Computed values

With r2SCAN+rVV10, we obtain for the (120) surface plane of Pd4InAl [Pmn2_1, #31] a work function φ of 4.69 eV.